Computed values

Calculations on NaPdZn (space group Cmcm) with r2SCAN meta-GGA yield a crystallographic density Dx of 6.18 g/cm3, an E_hull (compound itself excluded from the hull) of 85 meV per atom, a cohesive energy per atom of 2.53 eV/atom and a density of states at the Fermi level of 0.29 per eV per atom.
With r²SCAN+rVV10, we obtain for Mg3VN2Se2 (space group P21/c) a crystallographic density Dx of 4.01 g/cm3, an E_hull (compound itself excluded from the hull) of 125 meV per atom and a density of states at the Fermi level of 0.05 per eV per atom.
Calculations on SrAgAuGe (space group Cmcm) with r2SCAN meta-GGA yield a crystallographic density Dx of 8.28 g/cm3, an E_hull (compound itself excluded from the hull) of 68 meV per atom, a cohesive energy per atom of 3.49 eV/atom and a density of states at the Fermi level of 0.46 per eV per atom.
With r²SCAN+rVV10, we obtain for Pt3Se2 (space group P-3m1) a crystallographic density Dx of 12.33 g/cm3, a cohesive energy per atom of 4.87 eV/atom and a density of states at the Fermi level of 0.56 per eV per atom.
With r2SCAN meta-GGA, we obtain for TiFe4Ga8 (space group I4/mmm) a crystallographic density Dx of 7.49 g/cm3, a cohesive energy per atom of 3.67 eV/atom and a density of states at the Fermi level of 0.424 per eV per atom.
With r²SCAN+rVV10, we obtain for Sc2Ag3Sb3 (space group P4mm) a crystallographic density Dx of 7.14 g/cm3, an E_hull (compound itself excluded from the hull) of 26 meV per atom, a cohesive energy per atom of 3.83 eV/atom and a density of states at the Fermi level of 0.21 per eV per atom.
With r2SCAN meta-GGA, we obtain for La2YRhO6 (space group P21/c) a crystallographic density Dx of 6.82 g/cm3, an E_hull (compound itself excluded from the hull) of 32 meV per atom and a cohesive energy per atom of 6.50 eV/atom.
Calculations on Mn3SiSe5 (space group C2/m) with r²SCAN+rVV10 yield a crystallographic density Dx of 5.14 g/cm3, an E_hull (compound itself excluded from the hull) of 52 meV per atom, a cohesive energy per atom of 3.93 eV/atom and a density of states at the Fermi level of 0.23 per eV per atom.